hexagonal indium mononitride in P6_3mc, 30° 1/3⟨1-100⟩ partial dislocation on the basal plane, Burgers vector 1/3⟨1-100⟩, line along ⟨11-20⟩, glide plane (0001), core structure: glide set, unreconstructed, dipole array with cores 17 Å apart
functional: r²SCAN
remark: not checked against measurements
lowest change in an atom's Voronoi volume from the bulk (at the In core): -2.2 %
highest change in an atom's Voronoi volume from the bulk (at the In core): 16.9 %